Calculated properties

We ran ωB97M-V//ωB97X-D3(BJ) on the gas-phase dissociative ionization e⁻ + MoH2F3 → MoH2F2⁺ (rearranged) + F + 2 e⁻ (remark: not checked against measurements) and found that its minimum energy thermochemically required for the reaction at 0 K is 13.19 eV. We ran ωB97M-V//ωB97X-D3(BJ) on dissociative electron attachment to gas-phase AlCl2(OH) forming OH⁻ and AlCl2 (remark: not checked against measurements) and found that its minimum energy thermochemically required for the reaction at 0 K is 3.75 eV. When the gas-phase dissociative ionization e⁻ + GaF3(PMe3) → GaF3 + PMe3⁺ + 2 e⁻ is calculated with r2SCAN-D4//ωB97X-D3(BJ) (remark: not checked against measurements), the minimum energy thermochemically required for the reaction at 0 K is 9.29 eV. When the capture of a free electron by vapor-phase AlH2(NH3) with dissociation to AlH2⁻ + NH3 is calculated with CCSD(T)//ωB97X-D3(BJ) (remark: not checked against measurements), the minimum energy thermochemically required for the reaction at 0 K is -0.13 eV.